First-principles data

With DFT-r2SCAN, we obtain for Ir replacing Co (Ir_Co) in SrCo2PAs (I4mm, #107) (substituted fraction x = 1/10) an electronic DOS in a window of about ±0.4 eV centered on the Fermi energy of 0.513 states/eV per atom, a spin polarization near the Fermi level of 21.46 %, a M_tot per cell of 5.627 Bohr magnetons and a maximum local spin moment of 0.665 Bohr magnetons. With r²SCAN+rVV10+SOC, we obtain for NbReS4 (P-1, #2) an electronic DOS in a window of about ±0.4 eV centered on the Fermi energy of 0.304 states/eV per atom. With DFT-PBEsol, we obtain for a neutral missing Al atom (v_Al) (site 3 of 3) in IrRh4Al5 (P4/mmm, #123) (40 atoms/cell) an electronic DOS in a window of about ±0.4 eV centered on the Fermi energy of 0.204 states/eV per atom. Calculations on Au replacing Ru (Au_Ru) in RuIr2Cu2Al4 (C2, #5) (substituted fraction x = 1/4) with OFR2 yield an electronic DOS in a window of about ±0.4 eV centered on the Fermi energy of 0.581 states/eV per atom. Calculations on La replacing Ba (La_Ba) in ordered Ba0.5Sr0.5Ge (Pmc2_1, #26) (substituted fraction x = 1/8) with DFT-HSE06 yield an electronic DOS in a window of about ±0.4 eV centered on the Fermi energy of 0.344 states/eV per atom. Calculations on a neutral Ag-on-Ca antisite defect (Ag_Ca) in CaAgCu4 (F-43m, #216) (24 atoms/cell) with DFT-HSE06 yield an electronic DOS in a window of about ±0.4 eV centered on the Fermi energy of 0.267 states/eV per atom. With DFT-r2SCAN, we obtain for a neutral missing Nb atom (v_Nb) (site 2 of 4) in Nb6WIr (Amm2, #38) (32 atoms/cell) an electronic DOS in a window of about ±0.4 eV centered on the Fermi energy of 0.697 states/eV per atom. With r²SCAN+SOC, we obtain for As replacing N (As_N) in Ti2ZnN MAX phase (substituted fraction x = 1/8) an electronic DOS in a window of about ±0.4 eV centered on the Fermi energy of 0.532 states/eV per atom. Calculations on Cd replacing Pt (Cd_Pt) (site 2 of 2) in Ni3Ti-type TiPt3 (8.33% Cd doping) with LDA (VWN) yield an electronic DOS in a window of about ±0.4 eV centered on the Fermi energy of 0.699 states/eV per atom. With DFT-r2SCAN, we obtain for WMo5Ir4Pt2 (Pmm2, #25) an electronic DOS in a window of about ±0.4 eV centered on the Fermi energy of 0.616 states/eV per atom. Calculations on Ag11AuAlSn3 (P4/mmm) with r²SCAN+SOC (remark: doubtful) yield an electronic DOS in a window of about ±0.4 eV centered on the Fermi energy of 0.266 states/eV per atom. With DFT-HSE06, we obtain for P replacing As (P_As) in ScAsTe (P4/nmm, #129) (substituted fraction x = 1/8) an electronic DOS in a window of about ±0.4 eV centered on the Fermi energy of 0.250 states/eV per atom. Calculations on Nb replacing Ta (Nb_Ta) in a sheet of tantalum carbosulfide (substituted fraction x = 1/14) with DFT-HSE06 yield an electronic DOS in a window of about ±0.4 eV centered on the Fermi energy of 0.220 states/eV per atom. With DFT-r2SCAN, we obtain for a neutral missing O atom (v_O) (site 4 of 4) in TiHf2NbO8 (P1, #1) (36 atoms/cell) an electronic DOS in a window of about ±0.4 eV centered on the Fermi energy of 0.255 states/eV per atom, a spin polarization near the Fermi level of 77.60 %, a M_tot per cell of 2.983 Bohr magnetons and a maximum local spin moment of 0.524 Bohr magnetons. Calculations on a neutral missing Al atom (v_Al) (3-fold site) in GdAl3C3 (P6_3/mmc, #194) (42 atoms/cell) with DFT-HSE06 yield an electronic DOS in a window of about ±0.4 eV centered on the Fermi energy of 0.107 states/eV per atom, a spin polarization near the Fermi level of 53.46 %, a M_tot per cell of 39.06 Bohr magnetons and a maximum local spin moment of 6.989 Bohr magnetons. With WC, we obtain for LaMo2Si2C (P4/mmm, #123) an electronic DOS in a window of about ±0.4 eV centered on the Fermi energy of 0.534 states/eV per atom. Calculations on a neutral Pd-on-Mn antisite defect (Pd_Mn) in Cu3Au-type MnPd3 (32 atoms/cell) with HISS yield an electronic DOS in a window of about ±0.4 eV centered on the Fermi energy of 0.326 states/eV per atom and a maximum local spin moment of 4.577 Bohr magnetons. Calculations on a neutral Sn-on-Hf antisite defect (Sn_Hf) (site 2 of 2) in Hf2ZrSnSe8 (P2/m, #10) (24 atoms/cell) with rVV10 yield an electronic DOS in a window of about ±0.4 eV centered on the Fermi energy of 0.314 states/eV per atom. With DFT-HSE06, we obtain for Hf3Ta2NbC6 (P3m1, #156) an electronic DOS in a window of about ±0.4 eV centered on the Fermi energy of 0.203 states/eV per atom. With DFT-PBEsol, we obtain for Sn3Si4C3 (P1, #1) an electronic DOS in a window of about ±0.4 eV centered on the Fermi energy of 0.201 states/eV per atom. With DFT-r2SCAN, we obtain for Hf5ZrC3O2 (P1, #1) an electronic DOS in a window of about ±0.4 eV centered on the Fermi energy of 0.270 states/eV per atom, a Hill shear modulus of 124.7 GPa, a Hill-averaged Young's modulus of 311.2 GPa, an enthalpy of mixing ΔH_mix from the C2/m end members Zr6C3O2 and Hf6C3O2 of -1.858 meV per atom, a VRH Poisson's ratio of 0.248 and a polycrystalline P-wave velocity of 5.576 km s⁻¹. With DFT-r2SCAN, we obtain for a neutral native La interstitial (La_i) in La2Au3Al4Ge (P-4m2, #115) (30 atoms/cell) an electronic DOS in a window of about ±0.4 eV centered on the Fermi energy of 0.328 states/eV per atom. Calculations on TaNb3AsP3 (Cm) with DFT (LDA) yield an electronic DOS in a window of about ±0.4 eV centered on the Fermi energy of 0.264 states/eV per atom. Calculations on MgAl23N16As8 (P3m1, #156) with PBEsol+D3(BJ) yield an electronic DOS in a window of about ±0.4 eV centered on the Fermi energy of 0.092 states/eV per atom. Calculations on SrCuSb (P63/mmc) with DFT-r2SCAN yield an electronic DOS in a window of about ±0.4 eV centered on the Fermi energy of 0.185 states/eV per atom. Calculations on Zr2Ti2CuAg (P4mm, #99) with DFT (LDA) yield an electronic DOS in a window of about ±0.4 eV centered on the Fermi energy of 0.895 states/eV per atom. With DFT-PBEsol, we obtain for Pb substituting for Pd in PdTe5 (P2/m) (1 in 4) an electronic DOS in a window of about ±0.4 eV centered on the Fermi energy of 0.499 states/eV per atom. With HSE12, we obtain for a neutral missing Zn atom (v_Zn) in Sc4Cu2ZnAl (R-3m, #166) (32 atoms/cell) an electronic DOS in a window of about ±0.4 eV centered on the Fermi energy of 0.476 states/eV per atom. With LDA (VWN), we obtain for eta-AuSn4 (Ccce, #68) an electronic DOS in a window of about ±0.4 eV centered on the Fermi energy of 0.430 states/eV per atom. With DFT-PBEsol, we obtain for Hf3Ru4Al (R-3m, #166) an electronic DOS in a window of about ±0.4 eV centered on the Fermi energy of 0.412 states/eV per atom. Calculations on Pb replacing Nb (Pb_Nb) in Cr3Si-type triniobium aluminide (substituted fraction x = 1/24) with DFT-r2SCAN yield an electronic DOS in a window of about ±0.4 eV centered on the Fermi energy of 0.951 states/eV per atom. With DFT-HSE06, we obtain for Bi replacing Si (Bi_Si) in Mn5Si3-type pentaniobium trisilicide (8.33% Bi doping) (remark: doubtful: the average over energy may be far from the value at the Fermi level itself, and can even change the other way) an electronic DOS in a window of about ±0.4 eV centered on the Fermi energy of 0.416 states/eV per atom.